tetragonal CdMgTe$_2$(112) surface [P$\bar{4}$m2]
functional: DFT-r2SCAN
E$_{surf}$: 0.33 J m-2

rhombohedral AlFe$_4$Si$_3$(11$\bar{2}$0) surface [R3]
functional: DFT-r2SCAN
E$_{surf}$: 2.12 J m-2

NaP5 [Pnma], (011) surface
functional: DFT-r2SCAN
E$_{surf}$: 0.57 J m-2

B2 nickel monoaluminide(110) surface [Pm$\bar{3}$m], NSP calculation
functional: DFT-r2SCAN
E$_{surf}$: 1.78 J m-2

tetragonal NiYBC(001) surface [P4/nmm], NSP calculation
functional: DFT-PBEsol
E$_{surf}$: 1.48 J m-2

orthorhombic Mo$_3$Ti$_3$B$_4$(122) surface [Amm2]
functional: DFT-r2SCAN
E$_{surf}$: 3.06 J m-2

cubic AlTa$_3$C(110) surface [Pm$\bar{3}$m]
functional: DFT-r2SCAN
remark: perhaps lowered by a distortion
E$_{surf}$: 2.00 J m-2

orthorhombic Ag$_3$LiO$_2$(110) surface [Ibam]
functional: DFT-r2SCAN
E$_{surf}$: 0.63 J m-2

orthorhombic Cd$_5$Au$_2$Ba(121) surface [Immm]
functional: DFT-r2SCAN
E$_{surf}$: 0.64 J m-2

rhombohedral TaTiC$_2$(10$\bar{1}$4) surface [R$\bar{3}$m]
functional: DFT-r2SCAN
E$_{surf}$: 1.70 J m-2

monoclinic NbTi$_5$C$_6$(131) surface [C2/m]
functional: DFT-r2SCAN
E$_{surf}$: 1.68 J m-2

Mn2CoGe [I-4m2], (001) surface
functional: DFT-r2SCAN
E$_{surf}$: 1.62 J m-2

monoclinic Al$_9$Co$_2$(110) surface [P2$_1$/c], NSP calculation
functional: DFT-r2SCAN
E$_{surf}$: 1.50 J m-2

hexagonal Al$_4$SiC$_4$(20$\bar{2}$1) surface
functional: DFT-r2SCAN
remark: may be polar
E$_{surf}$: 2.07 J m-2

rhombohedral silicon monotelluride (SiTe) [R$\bar{3}$m], (0001) slab
functional: r2SCAN+rVV10
E$_{surf}$: 0.15 J m-2

orthorhombic Al$_2$Fe$_3$Si$_4$(110) surface [Cmcm], NSP calculation
functional: DFT-r2SCAN
E$_{surf}$: 1.93 J m-2

monoclinic PbI$_2$Cl$_2$(11$\bar{1}$) surface [C2/c]
functional: r2SCAN+rVV10
remark: perhaps lowered by a distortion
E$_{surf}$: 0.12 J m-2

orthorhombic Mn$_2$ScBC(112) surface [Cmcm]
functional: DFT-r2SCAN
E$_{surf}$: 1.99 J m-2

hexagonal tantalum nitride (TaN) [P$\bar{6}$2m], (11$\bar{2}$0) slab
functional: DFT-r2SCAN
E$_{surf}$: 2.90 J m-2

Co2Sn3S3 [R-3], (2-1-13) surface, no spin
functional: DFT-r2SCAN
E$_{surf}$: 0.98 J m-2

monoclinic silica (SiO$_2$) [Cm], (100) slab
functional: DFT-r2SCAN
remark: may be polar
E$_{surf}$: 1.29 J m-2
lab value: SiO2 (amorphous): mean surface energy 0.27 J/m² (surface enthalpy)

orthorhombic WKSbO$_6$(100) surface [Ima2]
functional: DFT-r2SCAN
E$_{surf}$: 1.12 J m-2

monoclinic Sn$_2$ZnSr(111) surface [P2$_1$/m]
functional: DFT-r2SCAN
E$_{surf}$: 0.53 J m-2

monoclinic NiZr$_2$P(10$\bar{1}$) surface [P2$_1$/m], NSP calculation
functional: DFT-r2SCAN
E$_{surf}$: 1.70 J m-2

orthorhombic ZnCd$_2$S$_3$(132) surface [Imm2]
functional: DFT-r2SCAN
E$_{surf}$: 0.48 J m-2

tetragonal Ta$_8$Ti(100) surface [I4/mmm]
functional: DFT-r2SCAN
E$_{surf}$: 2.43 J m-2

antifluorite rubidium selenide(331) surface [Fm$\bar{3}$m]
functional: DFT-r2SCAN
E$_{surf}$: 0.22 J m-2

LuFe6Sn6 [P6/mmm], (0001) surface
functional: DFT-r2SCAN
E$_{surf}$: 0.99 J m-2

L10 PtCr(100) surface
functional: DFT-r2SCAN
E$_{surf}$: 2.55 J m-2

hexagonal Ni$_7$Gd$_3$B$_2$(10$\bar{1}$3) surface [P6$_3$/mmc]
functional: DFT-r2SCAN
E$_{surf}$: 1.73 J m-2

Sn4S5 [I4/m], (100) surface
functional: DFT-r2SCAN
E$_{surf}$: 0.12 J m-2

antiperovskite SnFe$_3$C(100) surface
functional: DFT-r2SCAN
E$_{surf}$: 1.29 J m-2